Computed values

| formula | system | theory | remark | energy change from the stoichiometric interface (relative to N2 at 0 K, uncorrected) [eV per N removed] |
|---|---|---|---|---|
| a shorted capacitor of wurtzite Al0.67Sc0.33N (0001) between Pt(111) electrodes | 8 cation planes thick, ordered alloy with zigzag chains of the rarer cation, fcc Pt strained to fit the film, abrupt single-domain model, with 1/3 N removed for each outermost cation at its top interface, polarized away from the top interface | PBEsol with a finer k-mesh on r²SCAN+rVV10 geometries | not checked against measurements; includes any change in the interface's reconstruction | 1.09 |